According to binary-encounter-Bethe (BEB) theory on Hartree-Fock orbitals with an ωB97M-V threshold, gaseous AlCl(OSiH3) (name: chloro(siloxo)aluminium) (remark: not checked against measurements) has an electron-impact TICS at 10 eV of 0.233 Å², an electron-impact TICS at 12 eV of 0.519 Å², an electron-impact TICS at 15 eV of 1.73 Å², an electron-impact TICS at 20 eV of 4.44 Å², an electron-impact TICS at 30 eV of 8.06 Å² and an electron-impact TICS at 50 eV of 10.7 Å².
According to PBEsol at r2SCAN's lattice, the C_O-Ti_Hf associate in monoclinic hafnium oxide [P2_1/c] (charge +4, at a 3-fold site of O, C1 symmetry, local vibrational mode: the 2nd highest of 3, mainly a stretch of O-C) (remark: its lab check passed, but had no case like this) has a harmonic vibrational frequency of 1141 cm-1.
At the harmonic transition-state theory on RPBE//rev-vdW-DF2 level, the reaction Mo((CH3)3CN)2(N(CH3)2)2(NH2)* → Mo((CH3)3CN)2(N(CH3)2)2* + NH2* on Mo/N-terminated β-Mo2N(001) shows a log10 k_fwd (s⁻¹) at 200 °C of 10.3, a log10 k_fwd (s⁻¹) at 300 °C of 10.9, a log10 k_fwd (s⁻¹) at 400 °C of 11.3 and a log10 of the reverse rate coefficient in s⁻¹ per surface site at 300 °C, for unit coverages of the reacting species of 1.7.
At the ωB97M-V//ωB97X-D3(BJ) level, gaseous Mo(O)H⁺ (triplet, cation of: hydridooxomolybdenum) (remark: the singlet is spin-contaminated, so the true gap may differ much) shows a singlet energy relative to the triplet (without ZPE) of 0.21 eV.
At the scalar-relativistic r2SCAN level, an isolated pair of neutral N and Y atoms (lowest electronic state found) shows an E_HOMO at R = 1 Å of -2.75 eV, an E_HOMO at R = 1.1 Å of -2.89 eV, an E_HOMO at R = 1.2 Å of -3.06 eV, an E_HOMO at R = 1.3 Å of -3.22 eV, an E_HOMO at R = 1.4 Å of -3.33 eV and an E_HOMO at R = 1.5 Å of -3.38 eV.
According to HSE06+D3(BJ)//r2SCAN+rVV10, 6-atom Rh nanocluster on ML h-BN (unreacted with the surface) (remark: the same calculation in r2SCAN+rVV10 missed its lab check; the program warned about an electronic state) has an energy of the heaped or upright form less the flat-lying form of -2.34 eV.
According to ωB97M-V//ωB97X-D3(BJ), gaseous HfCl2Br (name: bromodichlorohafnium) has a change in cation energy upon geometry optimization from the neutral structure of -0.23 eV and a change in anion energy upon geometry optimization from the neutral structure of -0.03 eV.
At the optB88-vdW//rev-vdW-DF2 level, the reaction Ir(MeCp)(cod)* + O* → Ir(MeCp)* + cyclo[CH(O)CH2CH2CHCHCH2CH2CH]* on Ir(111) (cod: 1,5-cyclooctadiene) (remark: the same calculation in rev-vdW-DF2 missed its lab check; the path may rise further; only an estimate, as no saddle converged) shows an activation energy E_a (reference: reactants adsorbed separately) of 1.79 eV.
At the PBEsol on r2SCAN geometries level, dissolved Co in TiSi2 [Fddd] (rich limits set by the pure elements or spontaneous vacancies, ignoring other compounds) (remark: not checked against measurements) shows an equilibrium E_a for interstitial diffusion from the ground-state site, Ti-rich of 2.09 eV and an equilibrium E_a for interstitial diffusion from the ground-state site, Si-rich of 3.02 eV.
According to r2SCAN with HSE06 band edges, B on O's site in hexagonal La2O3 [P-3m1] (on the 1a site with 6 La + 6 O neighbours at a mean 2.94 Å, with the pure elements as reservoirs) (remark: an unsure finite-size correction; not checked against measurements) has an energy of defect formation with the Fermi level at the gap centre of 4.38 eV and a most stable charge state with the Fermi level at midgap of 5 e.
According to ωB97M-V//ωB97X-D3(BJ), the gas-phase dissociation SiMe2Ph⁻ → SiMePh + CH3⁻ (remark: not checked against measurements) has a dissociation energy at 0 K of 3.70 eV.
At the LAK + Boltzmann transport with a constant mean free path level, C15 ScIr2 [Fd-3m] (r2SCAN structure) (remark: the same calculation in r2SCAN missed its lab check; the lattice has imaginary phonons at 295 K in one or more functionals; the mean Hall coefficient's sign depends on the scattering that is assumed) shows an ordinary R_H at 295 K (low-field limit, negative if electron-like) of 5.05 ×10⁻¹⁰ m³/C.
According to HSE06 on r2SCAN geometries, a hydroxyl's H at interstitial H (charge +1) in amorphous InZnO_x (In/Zn = 1/2) (remark: such values missed their lab check, which had only other elements; a learned potential made the glass; some sites aren't minima in HSE06; some sites include a lasting rearrangement of the glass) has a magnitude of the ²H NQCC C_Q, 8-site average of 0.218 MHz, a smallest absolute ²H quadrupole coupling constant C_Q among 8 sites of 0.133 MHz, an unsigned quadrupolar coupling C_Q of the ²H nucleus, greatest value among 8 sites of 0.304 MHz and a SD (1σ) of abs(C_Q) for ²H over 8 sites of 0.062 MHz.
According to scalar-relativistic PBE0, the Ni + Ni system (two neutral atoms in free space) (lowest electronic state found, relative to the separate atoms) (remark: not checked against measurements) has an E_int at R = 0.25 Å of 8297.4 eV, an E_int at R = 0.3 Å of 5366.1 eV, an E_int at R = 0.35 Å of 3665.5 eV, an E_int at R = 0.4 Å of 2521.8 eV, an E_int at R = 0.45 Å of 1720.2 eV and an E_int at R = 0.5 Å of 1198.6 eV.
According to r2SCAN + a wind-force scattering model, the impurity-diffusion jump of one germanium atom into a neighboring tungsten vacancy in W (tungsten) [Im-3m] (2.74 Å jump with fractional vector 0.5, 0.5, 0.5) (remark: this method missed its lab check; its sign is often wrong in transition metals) has an electron-wind coefficient K = Z*_wind ρ for current along the jump (negative for a push along the electron flow) of 44 μΩ-cm.
According to r2SCAN on r2SCAN+rVV10 geometries, a surface Ru atom (bonded to 9 Ru, and to Al and C of the adsorbate; 0.1 Å above the adsorbate-free surface's top heavy atom; one of 2 alike) beside intact adsorbed AlMe2(OiPr) on pristine Ru(0001) (coverage 0.99 per nm²) (remark: at best metastable, as a reacted form is lower) has a ground-state q_Bader(Ru) of -0.18 e and a Bader charge on Ru in the core-hole state, including the charge of the hole of -0.40 e.
At the LAK on r2SCAN geometries level, an In atom (bonded to 6 O; 3.88 Å from the defect) at interstitial H (charge -1; as H on metal; nearest metals In at 1.9 Å, In at 2.0 Å, In at 2.2 Å, In at 3.2 Å and Zn at 3.3 Å) in amorphous InZnO_x (In/Zn = 5/1) (remark: such values missed their lab check, which had only other elements; a learned potential made the glass; usually not the lowest form at this charge) shows a ¹¹⁵In C_Q of 145 MHz.
At the B3LYP-D4/C-PCM level, intermediate 1 for Si-N cleavage of Si(NH2)2F-NHSiH3 (Si3N4 cluster model) by H3PO4 in aqueous solution (2 further explicit waters, etchant at 1 mol/L, associative path; at this point: adduct) shows a distance between the central Si and the leaving N of 1.721 Å, an interatomic distance between Si and O in the new bond of 1.704 Å and an angle between the newly formed bond and the leaving-group bond of 118 °.
According to harmonic transition-state theory on rev-vdW-DF2, the reaction Co(Cp)* → Co(cyclo[CCHCHCHCH])* + H* on Si-terminated CoSi2(111) precovered with 2.0 Co(Cp) per nm² (1.49 nm² cell) (remark: this method missed its lab check on clean surfaces' barriers; only an estimate, as no saddle converged) has a log10 k_fwd (s⁻¹) at 200 °C of -5.0, a log10 k_fwd (s⁻¹) at 300 °C of -1.9, a log10 k_fwd (s⁻¹) at 400 °C of 0.4 and a log10 of the reverse rate coefficient in s⁻¹ per surface site at 300 °C, for unit coverages of the reacting species of 1.5.
At the PBE0-D3(BJ) level, gaseous GaBr shows a permanent dipole moment of 2.59 D, an energy of the highest-lying occupied molecular orbital of -7.37 eV, a calculated HOMO-LUMO separation of 5.61 eV, a zero point energy of 1.6 kJ/mol, a standard molar entropy at 298 K of 252 J/(mol K) and a strongest IR band position (harmonic) of 260 cm-1.
At the PBE0-D3(BJ) level, the gas-phase reaction ZnEt2(NH2Me) → ZnEt2 + MeNH2 shows an initial-state Zn-N bond length for the ligand that is lost of 2.311 Å, a Wiberg-Mayer bond order to the leaving group (total) of 0.10, a relaxed force constant (1/compliance constant) of the scissile bond of 32 N/m, a sum of Bader atomic charges over the leaving ligand in the reactant of 0.07 e and a vertical bond dissociation energy, electronic energy only of 60 kJ/mol.
At the RPBE//r2SCAN+rVV10 level, the reaction C6H13* + H2 → C6H14 + H* at a full inhibitor layer of hexanethiol (bound by HexSH → C6H13* + S* + ½ H2; 2.6 per nm²) on bare Mo(110) surface (1.54 nm² cell) (remark: r2SCAN+rVV10 missed its lab check on layers' densities and losses) shows an activation barrier from the adsorbed state of 0.50 eV, a transition-state energy relative to the separated reactants of 0.43 eV, a maximum barrier from a local minimum on the reaction path of 0.75 eV, a reaction energy to the adsorbed products, relative to the separated reactants of -1.11 eV, a ΔE_r for non-interacting reactants going to non-interacting products of -1.65 eV and a desorption energy of the gaseous by-product of -0.54 eV.
According to r2SCAN-D4//PBE0-D3(BJ), the gas-phase reaction Zr(OiPr)4 + H2O → Zr(OH)(OiPr)3 + iPrOH (remark: not checked against measurements; a structure keeps a stray imaginary mode) has a molar enthalpy of reaction, Δ_rH_m, at 298 K of 12.3 kJ/mol.
According to r2SCAN, H interstitial defect in amorphous InGaZnO4, cooling rate = 270 K/ps (charge 0, with H bonded to Zn at 1.83 Å, Ga at 2.04 Å, and 2.30 Å from the nearest O) (remark: a learned potential made the glass) has a net atomic charge of H from Bader analysis of -0.13 e.